DFT results

[r2SCAN + SOC] molybdenum dinitride (P63/mmc), mobile holes (h⁺) (remark: The undoped crystal's own electrons and holes change the coefficient by 10 μV/K or more up to 10¹⁸ per cm³ at 900 K, and the second set's often at heavier doping and lower temperature too. Those values hang on the gap, and on giving electrons and holes the same relaxation time. r2SCAN usually makes a gap too narrow. HSE06 gives these bands a gap of 1.50 eV): maximum power factor divided by relaxation time at 300 K = 9.7 ×10¹⁰ W/(m K² s), maximum power factor divided by relaxation time at 600 K = 30 ×10¹⁰ W/(m K² s), maximum power factor divided by relaxation time at 900 K = 54 ×10¹⁰ W/(m K² s)
[r2SCAN + SOC] NaScGe2O6 pyroxene, free carriers (electrons): maximum power factor divided by relaxation time at 300 K = 2.9 ×10¹⁰ W/(m K² s), maximum power factor divided by relaxation time at 600 K = 7.9 ×10¹⁰ W/(m K² s), maximum power factor divided by relaxation time at 900 K = 14 ×10¹⁰ W/(m K² s)